First-principles data

- FeMg2O3 (P-3m1, No. 164): HSE06 (remark: the magnetic order is undecided) magnetic moment 0.67 μB/atom
- AuInGa2As2Te2 (P-4m2): r2SCAN formation energy -0.31 eV/atom
- Ti3GaAlC2 (P3m1), (0001) surface: r2SCAN surface energy 1.01 J/m2
- W3MoSe8 (P-6m2): r2SCAN+rVV10 formation energy -0.65 eV/atom
- BiLiS2 (I41/amd, No. 141): HSE06 with spin-orbit coupling calculated band gap 0.14 eV
- ZrHf2Mg2Na (P-6m2, No. 187): r2SCAN+rVV10 volume 23.7 Å³/atom
- Hf3Sc6Ag2Sr6Ba6Li4O24Te6 (F222, No. 22), substitutional N on the O site: r2SCAN, against HSE06's band edges dopant acceptor level above the valence-band top 0.07 eV, defect's deepest level, from the nearer band edge 0.07 eV
- Tc3RuO (P-3m1): r2SCAN density 10.29 g/cm³, energy above competing phases 37 meV/atom, cohesive energy 6.09 eV/atom, states at Fermi level 0.59 per eV per atom
- ordered CaSe0.5S0.5(21-30) slab (P63/mmc, No. 194): r2SCAN+rVV10 surface energy 0.92 J/m2
- Al3Cu2Ni(10-10) slab (P-3m1, No. 164), spin-unpolarized: r2SCAN surface energy 1.47 J/m2
- K4Ge3Si16B4 (P-43n): r2SCAN volume 18.2 Å³/atom
- AsPSe3 (P21/c): r2SCAN electronic permittivity by r2SCAN 7.91